Sc₅Sb₄Se (I4/m) / GGA-PBEsol / formation enthalpy: -1.1 eV per atom
RuCo₈ (I4/mmm) / DFT-LDA (remark: doubtful: it includes the strain energy of another functional's geometry) / formation enthalpy: 0.1 eV per atom
WMnFeAl (F4̄3m) / GGA-PBEsol / formation enthalpy: -0.3 eV per atom
Ca8BiPTe4Br2 (C222) / GGA-PBEsol / formation enthalpy: -1.6 eV per atom
Ti₂MoPt (P4/mmm) / r²SCAN / formation enthalpy: -0.7 eV per atom
InGaAsSb (Pmmm) / HSE (remark: doubtful: it includes the strain energy of another functional's geometry) / formation enthalpy: 0.2 eV per atom
Ca2LuAgTe4 (P2/m) / DFT-LDA (remark: doubtful: it includes the strain energy of another functional's geometry) / formation enthalpy: -1.1 eV per atom
SnPbSi₆C₄Ge₄ (Amm2) / OFR2 (remark: doubtful: it includes the strain energy of another functional's geometry) / formation enthalpy: 0.3 eV per atom
Hg₂GeSiAs₄ (P1) / r²SCAN / formation enthalpy: 0.1 eV per atom
MoPd₂Cu (Fmmm) / GGA-PBEsol (remark: doubtful: it relaxed to a cell whose proportions differ from the given one's by over 8%) / formation enthalpy: 0.0 eV per atom
Cr6C5 (C2/m) / r²SCAN / formation enthalpy: 0.1 eV per atom
Hf₆GeAs₂ (P3) / SOGGA (remark: doubtful: it includes the strain energy of another functional's geometry) / formation enthalpy: -0.8 eV per atom
Mg₂YAsO₆ (R3) / rSCAN / formation enthalpy: -2.7 eV per atom
Hf₃GeO (Cmcm) / mBEEF (remark: doubtful: it includes the strain energy of another functional's geometry) / formation enthalpy: -1.4 eV per atom
HfIr₅Al₄ (P4/mmm) / HSE (remark: doubtful: it includes the strain energy of another functional's geometry) / formation enthalpy: -1.2 eV per atom
Ag₃CuBr₈ (R3̄m) / rSCAN (remark: doubtful: it includes the strain energy of another functional's geometry) / formation enthalpy: -0.3 eV per atom